Relaxed structures from a DFT study of an O vacancy near the interface of orthorhombic HfO2(100) on amorphous Al2O3

They can include metastable forms and reference structures, such as a clean host or a free molecule. Learned potentials proposed many of the starting structures, and made any amorphous part.

A periodic cell (Al54Hf50O180, charge +2), relaxed in r2SCAN:
284
Lattice="11.2608 0 0 0.0512 11.2991 0 0 0 24.4026" pbc="T T T"
O 7.813 8.694 0.029
O 6.216 1.511 0.13
O 1.35 3.447 0.134
O 7.018 3.873 0.064
O 3.455 8.238 0.098
O 4.559 10.665 0.065
O 4.608 4.477 0.22
O 5.815 7.339 0.19
O 10.242 10.023 0.354
O 1.907 10.945 0.438
O 8.902 2.168 0.458
O 10.884 6.45 0.476
Hf 4.147 6.447 0.993
Hf 6.394 11.039 1.025
Hf 1.901 1.718 1.119
Hf 8.766 4.297 1.122
Hf 11.031 8.275 1.286
Hf 1.034 5.101 1.398
Hf 5.536 3.011 1.51
Hf 3.301 9.73 1.508
Hf 9.883 0.631 1.567
Hf 7.465 7.331 1.561
O 3.771 1.796 1.803
O 8.2 10.878 1.911
O 10.551 4.017 2.022
O 1.542 8.597 2.03
O 5.91 6.037 2.145
O 0.471 1.155 2.481
O 2.795 5.669 2.482
O 9.429 7.964 2.463
O 5.11 10.224 2.504
O 7.334 3.42 2.558
O 6.065 1.217 2.693
O 1.611 3.433 2.724
O 8.345 5.725 2.685
O 3.889 7.991 2.692
O 10.555 10.281 2.852
O 0.364 6.448 3.022
O 7.07 8.567 3.123
O 2.669 10.896 3.148
O 9.386 1.752 3.206
O 4.882 3.894 3.24
Hf 8.822 9.675 3.749
Hf 4.339 0.679 3.754
Hf 11.104 2.91 3.759
Hf 6.575 5.134 3.837
Hf 2.131 7.43 3.751
Hf 7.551 1.865 4.102
Hf 3.053 4.11 4.096
Hf 9.838 6.378 4.081
Hf 5.3 8.658 4.136
Hf 0.832 10.88 4.115
O 3.137 2.038 4.603
O 9.946 4.338 4.618
O 0.941 8.829 4.626
O 7.684 11.096 4.615
O 5.418 6.596 4.652
O 0.141 1.32 5.11
O 2.389 5.854 5.089
O 9.166 8.11 5.09
O 4.66 10.404 5.133
O 6.903 3.567 5.174
O 5.775 1.331 5.346
O 8.06 5.845 5.32
O 3.542 8.123 5.344
O 1.293 3.575 5.357
O 10.315 10.352 5.402
O 8.797 2.051 5.823
O 4.294 4.307 5.832
O 11.065 6.566 5.786
O 6.574 8.849 5.816
O 2.064 11.073 5.848
Hf 1.935 1.825 6.395
Hf 8.701 4.108 6.399
Hf 4.207 6.365 6.391
Hf 10.968 8.623 6.392
Hf 6.478 10.9 6.401
Hf 9.943 0.64 6.726
Hf 5.463 2.897 6.745
Hf 0.957 5.149 6.718
Hf 7.735 7.418 6.718
Hf 3.246 9.687 6.755
O 6.05 6.238 7.224
O 3.761 1.715 7.275
O 10.53 3.976 7.269
O 1.529 8.555 7.276
O 8.284 10.788 7.29
O 0.471 1.135 7.718
O 7.251 3.425 7.749
O 2.736 5.667 7.686
O 9.512 7.942 7.744
O 5.054 10.186 7.79
O 8.421 5.672 7.947
O 6.125 1.167 8.006
O 1.607 3.401 8.014
O 3.896 7.938 7.968
O 10.623 10.181 7.995
O 0.391 6.277 8.437
O 9.376 1.762 8.476
O 4.891 3.981 8.479
O 7.164 8.485 8.454
O 2.7 10.765 8.505
Hf 4.381 0.595 9.041
Hf 11.069 2.87 9.029
Hf 6.608 5.154 8.998
Hf 2.127 7.376 8.993
Hf 8.834 9.694 9.061
Hf 9.853 6.381 9.345
Hf 0.831 10.788 9.296
Hf 7.579 1.856 9.418
Hf 3.089 4.017 9.356
Hf 5.375 8.567 9.401
O 5.351 6.518 9.808
O 3.174 1.971 9.903
O 0.935 8.773 9.9
O 7.685 11.125 9.949
O 10.008 4.346 9.959
O 2.428 5.744 10.225
O 0.187 1.218 10.282
O 6.954 3.594 10.349
O 9.263 8.109 10.396
O 8.024 5.877 10.511
O 4.723 10.33 10.49
O 3.519 8.056 10.641
O 10.277 10.402 10.595
O 5.714 1.348 10.691
O 1.298 3.487 10.693
O 6.722 8.868 11.011
O 8.834 2.034 11.154
O 4.324 4.25 11.199
O 11.068 6.592 11.176
O 2.09 10.899 11.184
Hf 1.871 1.577 11.5
Hf 8.593 4.168 11.634
Hf 4.097 6.284 11.608
Hf 11.02 8.724 11.632
Hf 6.497 10.843 11.7
Hf 0.814 5.049 11.897
Hf 7.848 7.407 11.945
Hf 9.966 0.62 12.145
Hf 3.398 9.545 12.099
Hf 5.342 2.776 12.171
O 5.892 6.784 12.341
O 10.407 4.091 12.623
O 8.403 10.627 12.645
O 3.426 1.971 12.704
O 2.387 5.916 12.724
O 1.506 8.516 12.761
O 0.401 1.623 12.912
O 7.092 3.434 12.943
O 8.325 5.705 13.071
O 9.657 8.061 13.104
O 11.056 10.316 13.088
O 6.181 0.986 13.204
O 5.202 9.857 13.172
O 3.827 7.727 13.424
O 7.363 8.241 13.812
O 9.373 1.935 13.894
Al 10.92 2.953 13.913
O 1.38 3.864 13.852
Al 5.628 7.725 13.916
O 2.867 10.43 13.89
Al 2.125 7.149 14.028
Al 8.658 9.488 14.039
Al 2.914 2.906 14.124
O 4.446 3.784 14.097
Al 1.2 9.892 14.152
Al 7.847 2.685 14.332
O 0.34 6.335 14.442
Al 7.677 5.701 14.714
Al 10.152 7.32 14.72
Al 6.372 0.365 14.836
O 5.931 6.053 14.793
Al 4.22 9.918 14.984
Al 4.513 5.107 15.226
O 7.783 10.562 15.216
O 1.585 8.402 15.264
O 8.062 4.103 15.383
Al 1 4.92 15.378
O 2.799 5.778 15.368
O 9.995 9.026 15.378
O 6.888 1.871 15.539
O 2.395 2.153 15.524
O 10.792 3.827 15.549
O 5.28 8.505 15.498
O 0.795 10.961 15.592
O 8.894 6.561 15.712
O 5.064 11.275 15.817
Al 1.686 0.934 16.434
O 3.266 9.872 16.524
Al 11.002 9.933 16.533
Al 9.354 3.949 16.59
Al 2.221 8.59 16.92
Al 8.225 10.261 16.893
O 4.478 4.817 16.992
Al 6.104 8.119 17.017
Al 7.258 2.019 17.228
O 9.018 2.316 17.249
O 1.187 5.176 17.207
O 7.84 8.605 17.309
Al 2.94 5.628 17.447
O 6.598 6.424 17.417
O 9.814 10.873 17.405
Al 4.335 10.941 17.492
O 0.493 1.481 17.647
O 7.296 0.29 17.722
Al 8.5 6.814 17.656
O 2.792 0.648 17.805
O 3.095 7.351 17.775
O 0.727 9.131 17.762
O 8.935 4.988 17.935
O 5.376 9.372 18.033
Al 10.111 1.216 18.112
Al 5.918 4.875 18.059
O 10.298 7.088 18.144
O 6.395 3.153 18.186
Al 0.201 5.79 18.551
O 5.058 0.331 18.992
Al 1.618 1.14 19.071
Al 11.254 8.274 19.178
O 3.123 5.357 19.291
Al 6.903 11.263 19.374
O 1.166 6.956 19.478
O 7.989 6.665 19.58
O 10.187 2.021 19.735
O 1.666 2.881 19.699
O 10.759 4.697 19.748
Al 4.969 9.151 19.719
O 5.931 4.989 19.845
Al 3.009 7.234 19.753
O 3.179 9.202 19.801
O 0.519 11.159 19.822
Al 8.927 5.021 19.87
O 8.73 0.053 20.037
O 9.726 8.826 20.04
O 4.903 7.439 20.059
Al 3.047 3.897 20.208
O 4.445 2.844 20.283
O 8.099 3.5 20.263
O 2.679 0.601 20.439
Al 4.328 1.105 20.387
Al 0.066 3.177 20.368
Al 6.28 3.283 20.387
O 6.324 10.021 20.54
O 6.787 1.32 20.606
Al 8.631 1.823 20.642
Al 2 10.258 20.624
Al 10.277 10.489 20.589
Al 6.279 6.529 20.685
O 0.723 8.978 20.863
Al 8.768 7.586 20.967
O 9.146 5.876 21.535
O 7.19 7.882 21.681
O 2.762 7.258 21.828
O 2.517 4.311 21.913
Al 6.504 11.179 21.878
O 4.813 0.447 21.994
O 0.23 2.781 22.093
Al 0.08 8.059 22.201
O 6.263 3.147 22.255
O 8.814 1.973 22.391
O 6.022 5.919 22.404
O 0.297 6.308 22.383
O 2.629 10.18 22.363
O 10.38 10.602 22.367
Al 1.988 5.876 22.598
O 9.628 8.123 22.621
Al 1.799 3 22.886
Al 2.62 8.549 23.038
Al 3.558 0.132 23.191
Al 9.903 5.909 23.199
O 7.548 10.874 23.224
Al 5.801 4.471 23.29
Al 6.998 7.234 23.303
O 2.728 1.652 23.438
Al 10.207 2.467 23.401
Al 8.962 9.691 23.437
Al 7.448 2.357 23.512
O 0.881 8.781 23.613
Al 0.387 10.677 23.742
O 9.907 4.204 23.761
O 11.16 1.128 24.245
O 2.321 5.905 24.326
O 8.306 6.169 24.294

A periodic cell (Al54Hf50O180, charge +2), relaxed in r2SCAN:
284
Lattice="11.2608 0 0 0.0512 11.2991 0 0 0 24.4026" pbc="T T T"
O 4.534 10.624 0.049
O 6.304 1.386 0.122
O 1.394 3.525 0.09
O 4.615 4.315 0.348
O 3.699 8.134 0.333
O 6.783 8.59 0.322
O 10.148 10.151 0.352
O 10.892 6.522 0.498
O 9.074 2.194 0.558
O 1.937 11.004 0.647
Hf 6.456 10.773 0.929
Hf 1.931 1.772 1.141
Hf 8.753 4.195 1.121
Hf 11.124 8.454 1.225
Hf 4.229 6.254 1.287
Hf 0.931 5.115 1.367
Hf 5.552 2.862 1.473
Hf 3.311 9.713 1.518
Hf 9.96 0.614 1.552
Hf 7.702 7.429 1.676
O 3.79 1.748 1.878
O 10.571 4.03 2.03
O 6.09 6.236 2.004
O 8.211 10.834 1.956
O 1.604 8.54 2.064
O 2.686 5.628 2.411
O 0.507 1.154 2.517
O 7.325 3.397 2.511
O 9.507 7.992 2.453
O 5.151 10.146 2.501
O 1.623 3.399 2.715
O 8.422 5.673 2.701
O 6.07 1.204 2.778
O 3.908 7.884 2.82
O 10.656 10.222 2.823
O 4.887 4.08 3.109
O 0.384 6.366 3.088
O 9.414 1.713 3.241
O 2.73 10.8 3.245
O 7.166 8.556 3.262
Hf 4.377 0.619 3.784
Hf 11.134 2.876 3.779
Hf 6.639 5.109 3.803
Hf 2.118 7.406 3.8
Hf 8.898 9.698 3.792
Hf 7.573 1.813 4.101
Hf 3.082 4.054 4.084
Hf 9.893 6.337 4.116
Hf 0.887 10.867 4.135
Hf 5.335 8.624 4.157
O 3.196 2.021 4.616
O 9.981 4.309 4.645
O 5.47 6.539 4.62
O 0.966 8.817 4.66
O 7.724 11.073 4.666
O 0.174 1.302 5.134
O 6.923 3.553 5.122
O 2.445 5.796 5.062
O 9.219 8.089 5.106
O 4.702 10.36 5.168
O 8.086 5.817 5.328
O 5.807 1.293 5.391
O 1.323 3.542 5.363
O 3.576 8.075 5.394
O 10.339 10.346 5.397
O 8.81 2.033 5.848
O 4.329 4.26 5.808
O 11.117 6.549 5.812
O 6.583 8.807 5.871
O 2.095 11.055 5.881
Hf 1.957 1.8 6.418
Hf 8.721 4.077 6.407
Hf 4.238 6.319 6.386
Hf 10.984 8.611 6.415
Hf 6.5 10.865 6.436
Hf 9.959 0.627 6.745
Hf 5.479 2.863 6.748
Hf 0.981 5.111 6.729
Hf 7.761 7.388 6.728
Hf 3.274 9.649 6.777
O 6.075 6.205 7.221
O 3.78 1.694 7.298
O 10.548 3.949 7.282
O 1.547 8.531 7.293
O 8.311 10.763 7.315
O 0.489 1.115 7.736
O 7.257 3.4 7.735
O 2.757 5.643 7.669
O 9.536 7.914 7.761
O 5.071 10.156 7.822
O 6.141 1.135 8.027
O 1.626 3.374 8.025
O 8.443 5.639 7.957
O 3.916 7.904 7.986
O 10.641 10.157 7.999
O 9.391 1.744 8.49
O 4.903 3.958 8.476
O 0.41 6.234 8.451
O 7.186 8.448 8.475
O 2.715 10.737 8.522
Hf 11.086 2.848 9.046
Hf 6.622 5.13 8.999
Hf 2.141 7.347 8.996
Hf 4.393 0.569 9.06
Hf 8.847 9.668 9.078
Hf 0.847 10.762 9.308
Hf 7.591 1.828 9.426
Hf 3.112 3.978 9.369
Hf 9.871 6.353 9.355
Hf 5.391 8.533 9.408
O 5.362 6.485 9.808
O 3.177 1.939 9.921
O 0.94 8.744 9.905
O 10.024 4.321 9.98
O 7.693 11.1 9.963
O 2.449 5.709 10.215
O 0.188 1.191 10.292
O 6.976 3.571 10.338
O 9.274 8.081 10.406
O 8.036 5.853 10.519
O 4.727 10.299 10.505
O 3.521 8.022 10.635
O 10.276 10.38 10.603
O 5.72 1.328 10.693
O 1.302 3.458 10.704
O 6.744 8.849 11.017
O 8.837 2.008 11.168
O 4.338 4.215 11.197
O 11.072 6.57 11.184
O 2.084 10.87 11.185
Hf 1.863 1.547 11.515
Hf 8.588 4.14 11.642
Hf 4.092 6.249 11.606
Hf 11.02 8.703 11.634
Hf 6.495 10.815 11.699
Hf 0.794 5.015 11.905
Hf 7.857 7.38 11.948
Hf 3.386 9.504 12.091
Hf 9.963 0.6 12.164
Hf 5.328 2.736 12.193
O 5.891 6.779 12.322
O 10.394 4.067 12.64
O 3.41 1.956 12.716
O 2.375 5.874 12.716
O 8.393 10.619 12.672
O 1.498 8.488 12.757
O 0.393 1.61 12.925
O 7.089 3.387 12.949
O 8.312 5.679 13.081
O 9.653 8.05 13.11
O 11.056 10.296 13.089
O 6.11 0.93 13.196
O 5.2 9.774 13.162
O 3.804 7.68 13.393
O 7.37 8.201 13.834
O 9.373 1.927 13.919
Al 10.912 2.94 13.941
O 1.354 3.851 13.881
Al 5.608 7.749 13.866
O 2.855 10.408 13.871
Al 2.102 7.124 14.013
Al 2.893 2.899 14.129
O 4.417 3.792 14.078
Al 8.646 9.471 14.06
Al 1.189 9.872 14.161
Al 7.866 2.707 14.361
O 0.317 6.324 14.413
Al 7.655 5.73 14.72
Al 10.153 7.322 14.721
Al 6.367 0.343 14.827
O 5.905 6.061 14.774
Al 4.195 9.902 14.973
Al 4.467 5.136 15.18
O 7.766 10.54 15.238
O 1.557 8.376 15.258
O 8.019 4.13 15.412
Al 0.96 4.932 15.386
O 2.751 5.788 15.355
O 9.983 9.02 15.392
O 6.901 1.841 15.514
O 2.389 2.112 15.51
O 5.235 8.48 15.454
O 10.75 3.854 15.567
O 0.771 10.941 15.595
O 8.912 6.548 15.731
O 5.056 11.249 15.801
Al 1.706 0.89 16.431
O 3.196 9.89 16.485
Al 9.316 4.016 16.624
Al 10.973 9.939 16.558
O 4.431 4.832 16.934
Al 6.085 8.086 16.949
Al 2.183 8.586 16.918
Al 8.19 10.266 16.927
Al 7.273 1.993 17.201
O 9.021 2.345 17.214
O 1.131 5.221 17.211
O 7.814 8.596 17.293
Al 2.902 5.636 17.444
O 6.613 6.41 17.384
O 9.786 10.892 17.433
Al 4.329 10.898 17.462
O 0.52 1.443 17.643
Al 8.492 6.848 17.652
O 7.275 0.292 17.758
O 2.842 0.658 17.787
O 3.065 7.358 17.787
O 0.69 9.113 17.78
Al 5.902 4.839 17.919
O 5.261 9.283 17.899
O 8.903 5.04 18.005
Al 10.127 1.266 18.068
O 6.409 3.169 18.067
O 10.245 7.107 18.264
Al 0.186 5.813 18.604
O 5.035 0.08 19.057
Al 1.693 1.114 19.074
O 3.065 5.316 19.258
Al 11.241 8.302 19.266
Al 6.912 0.028 19.462
O 1.162 6.97 19.514
Al 4.944 9.238 19.598
O 10.088 2.06 19.701
O 1.606 2.841 19.653
O 5.766 4.95 19.678
O 7.867 6.794 19.688
O 10.75 4.718 19.819
Al 3.016 7.234 19.758
O 0.557 11.197 19.823
O 3.167 9.202 19.916
Al 8.931 5.135 19.966
O 4.936 7.501 20.041
Al 3.017 3.815 20.127
O 9.684 8.944 20.065
O 8.673 0.124 20.165
O 4.396 2.75 20.192
Al 6.19 3.312 20.32
O 6.517 9.843 20.294
O 2.78 0.6 20.44
Al 4.483 0.996 20.446
O 6.694 1.536 20.381
Al 0.027 3.146 20.355
O 8.039 3.659 20.367
Al 6.244 6.425 20.453
Al 8.521 1.921 20.646
Al 10.285 10.607 20.552
Al 1.983 10.299 20.734
O 0.713 8.982 20.901
Al 8.689 7.779 21.061
O 9.191 6.103 21.549
O 2.903 7 21.697
O 2.43 4.195 21.821
O 4.988 11.21 21.933
O 7.125 8.315 22.026
Al 6.489 10.071 22.027
O 0.174 2.751 22.091
O 6.557 5.813 22.087
O 5.965 3.221 22.222
Al 0.177 8.168 22.339
O 10.513 10.814 22.309
O 8.677 2.011 22.433
Al 1.843 5.748 22.403
O 0.259 6.4 22.407
O 2.167 10.59 22.502
O 9.643 8.327 22.662
Al 1.784 2.903 22.868
Al 3.573 0.087 23.14
Al 9.877 5.998 23.228
Al 9.257 9.991 23.246
Al 7.15 2.372 23.294
Al 5.751 4.669 23.276
Al 6.839 7.174 23.338
Al 3.567 7.255 23.282
O 7.606 10.643 23.267
Al 10.149 2.476 23.418
O 2.876 1.691 23.48
Al 0.728 10.761 23.62
O 9.876 4.275 23.747
O 5.143 6.5 23.735
O 0.776 8.877 23.806
O 2.467 6.008 24.064
O 0.018 1.176 24.231
O 7.04 3.866 24.349
O 8.249 6.389 24.282

A periodic cell (Al54Hf50O180), relaxed in r2SCAN:
284
Lattice="11.2608 0 0 0.0512 11.2991 0 0 0 24.4026" pbc="T T T"
O 6.26 1.477 0.102
O 3.62 8.144 0.147
O 4.466 10.7 0.072
O 1.251 3.432 0.157
O 4.639 4.362 0.293
O 9.915 9.999 0.324
O 6.814 8.627 0.362
O 10.904 6.495 0.531
O 9.072 2.234 0.561
O 1.879 11.005 0.624
Hf 6.43 10.84 0.873
Hf 1.897 1.724 1.149
Hf 8.764 4.257 1.079
Hf 4.09 6.343 1.099
Hf 11.046 8.434 1.183
Hf 5.515 2.919 1.442
Hf 0.978 5.099 1.419
Hf 9.875 0.561 1.482
Hf 3.257 9.674 1.452
Hf 7.623 7.388 1.693
O 3.757 1.78 1.874
O 5.987 6.234 2.021
O 8.142 10.865 1.993
O 10.525 4.038 2.063
O 1.536 8.522 2.057
O 0.425 1.144 2.48
O 7.296 3.407 2.484
O 2.743 5.614 2.524
O 9.464 7.946 2.488
O 5.092 10.138 2.482
O 6.039 1.202 2.744
O 1.593 3.384 2.743
O 8.368 5.659 2.721
O 3.851 7.92 2.744
O 10.609 10.208 2.781
O 0.379 6.324 3.139
O 9.37 1.685 3.22
O 4.877 3.986 3.171
O 2.676 10.823 3.195
O 7.129 8.559 3.282
Hf 4.339 0.622 3.726
Hf 11.069 2.868 3.739
Hf 6.566 5.103 3.769
Hf 2.095 7.395 3.774
Hf 8.852 9.696 3.763
Hf 7.532 1.819 4.054
Hf 3.051 4.07 4.086
Hf 9.851 6.339 4.097
Hf 5.281 8.633 4.106
Hf 0.842 10.861 4.089
O 3.162 2.008 4.617
O 5.408 6.543 4.619
O 0.925 8.811 4.648
O 9.944 4.304 4.655
O 7.693 11.072 4.669
O 0.151 1.292 5.113
O 6.903 3.552 5.121
O 2.4 5.809 5.114
O 9.181 8.094 5.115
O 4.665 10.366 5.145
O 8.044 5.824 5.328
O 5.776 1.296 5.373
O 1.292 3.54 5.37
O 3.538 8.087 5.366
O 10.303 10.346 5.376
O 8.787 2.033 5.835
O 4.299 4.267 5.828
O 11.062 6.545 5.83
O 6.532 8.805 5.867
O 2.057 11.042 5.861
Hf 1.936 1.793 6.381
Hf 8.694 4.082 6.379
Hf 4.21 6.33 6.372
Hf 10.958 8.608 6.387
Hf 6.474 10.863 6.4
Hf 9.934 0.629 6.711
Hf 5.463 2.862 6.724
Hf 0.961 5.115 6.713
Hf 7.732 7.395 6.704
Hf 3.249 9.655 6.747
O 6.047 6.208 7.223
O 3.758 1.692 7.29
O 10.519 3.953 7.286
O 1.524 8.526 7.284
O 8.285 10.762 7.307
O 0.461 1.118 7.72
O 7.237 3.4 7.736
O 2.741 5.639 7.688
O 9.509 7.92 7.761
O 5.043 10.162 7.811
O 6.123 1.137 8.02
O 1.606 3.374 8.02
O 8.418 5.644 7.955
O 3.895 7.91 7.974
O 10.623 10.158 7.985
O 9.37 1.738 8.485
O 4.891 3.952 8.481
O 0.394 6.238 8.458
O 7.165 8.457 8.473
O 2.692 10.743 8.511
Hf 4.374 0.574 9.037
Hf 11.064 2.851 9.022
Hf 6.601 5.131 8.985
Hf 2.123 7.351 8.983
Hf 8.83 9.67 9.056
Hf 3.089 3.993 9.345
Hf 9.847 6.36 9.337
Hf 0.825 10.768 9.286
Hf 7.572 1.832 9.411
Hf 5.37 8.545 9.392
O 5.347 6.494 9.805
O 3.169 1.949 9.911
O 0.929 8.753 9.9
O 10.008 4.324 9.977
O 7.683 11.104 9.962
O 2.435 5.718 10.218
O 0.181 1.194 10.283
O 6.96 3.571 10.346
O 9.262 8.087 10.402
O 8.02 5.855 10.517
O 4.719 10.306 10.501
O 3.509 8.034 10.633
O 10.266 10.384 10.597
O 5.709 1.328 10.693
O 1.291 3.464 10.693
O 6.726 8.85 11.018
O 8.829 2.011 11.166
O 4.33 4.225 11.201
O 11.06 6.576 11.183
O 2.082 10.875 11.183
Hf 1.863 1.554 11.494
Hf 8.586 4.144 11.635
Hf 4.089 6.259 11.596
Hf 11.016 8.707 11.627
Hf 6.492 10.819 11.694
Hf 0.794 5.024 11.89
Hf 7.851 7.386 11.942
Hf 3.385 9.515 12.091
Hf 9.965 0.604 12.151
Hf 5.334 2.746 12.177
O 5.89 6.772 12.326
O 10.394 4.074 12.638
O 3.413 1.953 12.703
O 2.37 5.89 12.704
O 8.395 10.62 12.676
O 1.496 8.493 12.76
O 0.396 1.616 12.911
O 7.091 3.392 12.956
O 8.314 5.683 13.078
O 9.653 8.05 13.107
O 11.059 10.302 13.086
O 6.132 0.939 13.201
O 5.199 9.793 13.169
O 3.813 7.687 13.392
O 7.367 8.213 13.822
O 9.384 1.925 13.912
Al 10.921 2.943 13.933
O 1.363 3.857 13.862
Al 5.615 7.738 13.876
O 2.858 10.406 13.881
Al 2.115 7.124 14.015
Al 2.893 2.891 14.117
O 4.423 3.774 14.082
Al 8.653 9.469 14.063
Al 1.19 9.869 14.165
Al 7.87 2.69 14.357
O 0.328 6.322 14.426
Al 7.672 5.708 14.723
Al 10.159 7.315 14.714
Al 6.382 0.33 14.827
O 5.921 6.045 14.775
Al 4.204 9.904 14.983
Al 4.473 5.128 15.173
O 2.771 5.787 15.321
O 1.586 8.377 15.26
O 7.775 10.521 15.255
O 8.054 4.11 15.408
Al 0.989 4.926 15.384
O 10.012 9.01 15.381
O 6.944 1.811 15.531
O 2.352 2.116 15.492
O 5.249 8.475 15.465
O 10.776 3.839 15.572
O 0.777 10.936 15.603
O 8.912 6.556 15.718
O 5.064 11.258 15.801
Al 1.691 0.9 16.44
O 3.225 9.887 16.505
Al 9.338 3.961 16.638
Al 10.987 9.92 16.568
O 4.447 4.819 16.925
Al 2.217 8.575 16.921
Al 6.095 8.083 16.974
Al 8.186 10.256 16.957
Al 7.29 1.94 17.231
O 1.195 5.196 17.205
O 9.038 2.304 17.264
O 7.835 8.578 17.302
O 6.629 6.403 17.39
O 9.794 10.864 17.435
Al 2.947 5.624 17.484
Al 4.348 10.913 17.483
O 0.509 1.439 17.668
Al 8.531 6.84 17.656
O 7.256 0.25 17.803
O 2.845 0.677 17.774
O 3.11 7.347 17.771
O 0.73 9.111 17.781
Al 5.932 4.815 17.895
O 5.31 9.315 17.919
O 6.411 3.146 18.028
O 8.911 5.028 17.974
Al 10.124 1.211 18.156
O 10.312 7.088 18.233
Al 0.255 5.807 18.59
O 5.037 0.09 19.088
Al 1.686 1.127 19.078
O 3.118 5.318 19.293
Al 0.055 8.29 19.276
O 1.231 6.957 19.505
Al 6.955 11.289 19.55
O 5.82 4.936 19.649
Al 4.966 9.239 19.628
O 1.651 2.856 19.708
O 10.797 4.678 19.725
O 7.964 6.79 19.673
O 10.136 2.058 19.757
Al 3.078 7.223 19.801
O 0.526 11.172 19.831
Al 8.997 5.09 19.922
O 4.992 7.471 19.916
O 3.194 9.186 19.921
O 8.707 0.126 20.072
O 9.768 8.892 20.055
O 4.416 2.768 20.2
Al 3.047 3.847 20.218
Al 6.22 3.311 20.319
O 8.073 3.645 20.315
Al 6.315 6.429 20.346
O 2.76 0.586 20.392
O 6.733 1.549 20.389
Al 0.065 3.161 20.388
O 6.448 9.84 20.446
Al 4.449 1.021 20.461
Al 8.543 1.916 20.648
Al 10.255 10.563 20.567
Al 1.99 10.298 20.724
O 0.804 8.937 20.915
Al 8.899 7.672 21.076
O 9.367 5.988 21.485
O 3.147 7.075 21.818
O 2.548 4.262 21.931
O 4.855 0.129 21.971
O 6.651 6.022 22.017
O 0.195 2.79 22.115
O 6.024 3.371 22.182
O 7.713 8.513 22.186
Al 6.138 9.933 22.212
O 10.337 10.618 22.317
O 8.675 2.037 22.428
O 0.528 6.341 22.447
Al 0.404 8.102 22.385
O 2.095 10.668 22.476
Al 2.176 5.866 22.653
O 9.923 8.028 22.749
Al 1.775 2.999 22.927
Al 4.316 7.982 22.897
Al 3.505 0.157 23.145
Al 10.05 6.064 23.198
Al 9.003 9.695 23.173
Al 7.134 2.425 23.265
Al 5.843 4.811 23.268
Al 6.954 7.32 23.312
Al 10.142 2.504 23.43
O 7.405 10.669 23.351
O 2.818 1.741 23.517
Al 0.631 10.738 23.571
O 9.891 4.317 23.734
O 5.291 6.56 23.763
O 0.819 8.925 23.856
O 11.156 1.072 24.171
O 7.067 3.921 24.319
O 8.255 6.42 24.32
O 2.369 5.815 24.394
